First-principles data

Compound  Symmetry  System  Method  Remark  Result
dissociation of adsorbed CH3CCH into adsorbed CH3C and CH on the Si-terminated Mo3Si(110) surface  -  -  r²SCAN+rVV10//rev-vdW-DF2  the same calculation in rev-vdW-DF2 missed its lab check  forward activation barrier from the adsorbed reactant 1.15 eV; TS energy vs. gas-phase reactant -1.15 eV
monoclinic HfO2  P21/c  P on O's site, charge +2, spin 1/2, on the O site with 3 Hf at a mean 2.08 Å, about C1 symmetry, nucleus: O with 3 Hf at 2.07 to 2.17 Å and 1 P at 2.36 Å, 2.36 Å from the atom with the most spin  HSE06  this charge is never the stable one  p-projected spin magnetization within the atom's PAW sphere 0.041 electrons
initially bare W(110), after adsorbing 28.3 F per nm²  -  reaction F(g) → F(surface), 0.85 nm² cell  r²SCAN+rVV10  this method missed its lab check; a rebuilt layer, which a real surface needn't reach  average reaction energy from zero to this coverage -4.62 eV
Al3 cluster adsorbed on the bare theta-TaN(0001) surface with Ta termination  -  lowest-energy non-flat-lying structure  PBEsol  -  shortest Al-Al bond length in the cluster 2.61 Å; shortest bond length to surface Ta 2.59 Å; overall charge state of the cluster from Bader charge analysis 0.40 e; net Hirshfeld spin moment of the cluster 0.0 μB; adhesion energy relative to the free cluster frozen in its supported geometry (positive = bound) 6.51 eV
beta-Si3N4  P63/m  Si on N's site, charge 0, spin 1/2, on the N site with 3 Si at a mean 1.73 Å, about C3h symmetry  HSE06  this charge is never the stable one  net spin magnetization summed over all N sites 0.33 electrons; net spin magnetization summed over all Si sites 0.67 electrons
non-crystalline Ga2O3  -  Ga atom (bonded to 4 O; to 5 O without the defect; 2.19 Å from the defect) at an O vacancy holding one H (charge -1; as H on metal; the missing O was bonded to 4 Ga; nearest metals Ga at 1.9 Å, Ga at 2.1 Å, Ga at 2.2 Å, Ga at 2.3 Å and Ga at 3.2 Å)  HSE06 on r²SCAN geometries  such values missed their lab check; a learned potential made the glass; metals trap two of the electrons, and in HSE06 such forms are almost never as stable as charge +1  ⁷¹Ga quadrupolar coupling constant C_Q 28.1 MHz
gaseous Ba(C5Me5)2(C4H13N3) (C4H13N3 has SMILES NCCNCCN)  -  from the crystal with space group C2/c, 4 formula units per primitive cell, an ordered model of a disordered crystal  rev-vdW-DF2  -  permanent dipole moment 7.06 D; mean Ba–C bond distance 3.017 Å; mean Ba–N bond distance 2.932 Å
low-density amorphous structure of InGaZnO4 at 5.53 grams per cubic centimetre  -  Zn atom (bonded to 5 O; 2.40 Å from the defect) at interstitial H (charge +1; as a hydroxyl; nearest metals Zn at 2.4 Å, Ga at 2.6 Å, Ga at 2.6 Å, In at 3.1 Å and Zn at 3.2 Å)  HSE06 on r²SCAN geometries  such values missed their lab check; a learned potential made the glass  nuclear quadrupole coupling constant C_Q of ⁶⁷Zn -19.6 MHz